## Co(C2H4NO2)3⁻ (aq), octahedral, quartet, ligand bound by 3 amine N and 3 carboxyl O; ligand, in any protonation state: glycinate
ωB97M-V/SMD//B3LYP-D4 with no outer waters results
partial charge on Co from IAO population analysis: 1.35 e
mean intrinsic atomic orbital charge per glycinate ligand: -0.78 e
max q_IAO(H): 0.326 e
atomic spin population of cobalt: 2.76